Calculated properties

- hydroxylated m-HfO$_{2}$(-111) (2.3 terminal OH/nm², 2.3 bridging OH/nm²), reaction Ru(dmbd)(CO)3 → Ru(dmbd)(CO)2* + CO (Ru(dmbd)(CO)3 = tricarbonyl(2,3-dimethylbutadiene)ruthenium), surface cell area 1.31 nm²: r²SCAN+rVV10 (remark: not checked against measurements) final-state energy with products adsorbed, relative to reactants at infinite separation -0.44 eV, energy of the separated products relative to the separated reactants 0.22 eV, byproduct desorption energy, E$_{des}$ 0.66 eV
- clean C54-TiSi$_{2}$(001) surface, reaction Ru(C6H6)(chd) → Ru(C6H6)* + chd* (Ru(C6H6)(chd) = (benzene)(1,3-cyclohexadiene)ruthenium), surface cell area 1.57 nm²: r²SCAN+rVV10 (remark: not checked against measurements; the slab has a lower form) final-state energy with products adsorbed, relative to reactants at infinite separation -4.40 eV
- non-crystalline SiO$_{2}$ with 4.1 surface OH groups per square nanometer, reaction C6H6O3P* + H* → PhPO3H2 at a full inhibitor layer of phenylphosphonic acid (bound by PhPO3H2 + OH* → PC6H6O3* + H2O; 3.4 per nm²), surface cell area 1.45 nm²: HSE06-D3(BJ)//r²SCAN+rVV10 (remark: r2SCAN+rVV10 missed its lab check on layers' densities and losses; one patch of a glass that a learned potential made; the slab has a lower form) E$_{rxn}$, adsorbed final state 2.24 eV, reaction energy to the separated products 3.72 eV, byproduct desorption energy, E$_{des}$ 1.49 eV
- Ru(0001), with a quarter layer of O in hcp hollows (2×2), reaction HfCl4 → HfCl3* + Cl* at a full inhibitor layer of butanethiol (bound by BuSH → C4H9S* + ½ H2; 5.7 per nm²), less one molecule per cell,, 1.76 nm² cell: optB88-vdW//r²SCAN+rVV10 (remark: not checked against measurements; the inhibitors move aside, over an unknown barrier; the reference layer relaxed to a lower form) final-state energy with products adsorbed, relative to reactants at infinite separation -0.40 eV
- amorphous Al2O3 with 7.2 OH per nm², reaction [C6H6N]* + ZnEt2 → Et* + [C6H6N]ZnEt (ZnEt2 = diethylzinc) at a full inhibitor layer of aniline (bound by aniline + OH* → C6H6N* + H2O; 4.5 per nm²), 1.11 nm² cell: ωB97M-V//r²SCAN+rVV10 (remark: not checked against measurements; one patch of a glass that a learned potential made; the slab has a lower form) final-state energy with products adsorbed, relative to reactants at infinite separation 1.62 eV, energy of the separated products relative to the separated reactants 0.71 eV
- clean TiN (100) facet, reaction [CH3O]* + Mo(CO)6 → [CH3O]Mo(CO)5* + CO at a full inhibitor layer of trimethoxy(propyl)silane (bound by Si(nPr)(OMe)3 → SiC5H13O2* + CH3O*; 1.7 per nm²), less one molecule per cell,, surface cell area 1.78 nm²: r²SCAN+rVV10 (remark: not checked against measurements; other bonds change too) final-state energy with products adsorbed, relative to reactants at infinite separation -1.74 eV, energy of the separated products relative to the separated reactants -0.44 eV
- bare Co(0001), reaction MoO2Cl2 → MoO2Cl2* (between the inhibitors) at a full inhibitor layer of butanal (bound by butanal → C4H7O* + ½ H2; 6.1 per nm²), less one molecule per cell,, 1.47 nm² cell: rev-vdW-DF2//r²SCAN+rVV10 (remark: not checked against measurements; the inhibitors move aside, over an unknown barrier; the reference layer relaxed to a lower form) final-state energy with products adsorbed, relative to reactants at infinite separation -1.30 eV
- wurtzite-structure (B4) CoO(0001) with 5.7 bridging OH per nm², standing in for the native oxide of cobalt, reaction O-H* + MoO2Cl2 → O-MoO2Cl* + HCl at a full inhibitor layer of acetylacetone (enol) (bound by Hacac + OH* → C5H7O2* + H2O; 2.8 per nm²), less one molecule per cell,, surface cell area 1.40 nm²: HSE06-D3(BJ)//r²SCAN+rVV10 (remark: not checked against measurements; other bonds change too) final-state energy with products adsorbed, relative to reactants at infinite separation -3.29 eV, energy of the separated products relative to the separated reactants -2.77 eV